{"compound": "hexagonal antiperovskite Ba3NBi", "method": "vdW-DF-cx", "calculated energy gap [eV]": 0.85}
{"compound": "clinosafflorite (CoAs2)", "system": "-0.5% uniaxial strain parallel to [010]", "method": "LC-ωPBE", "calculated energy gap [eV]": 3.89, "experiment": "unstrained CoAs2 (P21/c): band gap 0.35 eV (thermal gap, approximate)"}
{"compound": "strontium cobalt silicide (SrCoSi)", "space_group": "P4/nmm, #129", "method": "r2SCAN", "calculated energy gap [eV]": 0.00}
{"compound": "Sc2NiAl intermetallic", "space_group": "P4/mmm, #123", "system": "keeping the Sc2NiIn lattice", "method": "HSE06", "calculated energy gap [eV]": 0.00}